First-principles data

Calculations on Au₂GaZn in #15 with DFT (r2SCAN) yield an average Bader volume per Au atom of 22.1 Å^3, an average Bader volume per Zn atom of 12.6 Å^3 and an average Bader volume per Ga atom of 13.7 Å^3.
Calculations on Ge₂Ho₃Ni in #62 with DFT (r2SCAN) yield an average Bader volume per Ho atom of 18.1 Å^3, an average Bader volume per Ni atom of 18.1 Å^3 and an average Bader volume per Ge atom of 28.9 Å^3.